Yttrium on the molybdenum sublattice at the γ_us configuration for (110) slip by 1/2[1-11] in molybdenum [Im-3m] was studied in PBEsol on r²SCAN geometries (remark: not checked against measurements), where its ΔE_seg (site adjacent to the fault plane, nearest position, negative = segregation favored) equals -0.646 eV.
the gas-phase dissociative electron attachment e⁻ + SiF2(NCO) → SiF2⁻ + NCO was studied in CCSD(T)//ωB97X-D3(BJ) (remark: not checked against measurements), where its thermochemical onset at 0 K equals 2.71 eV.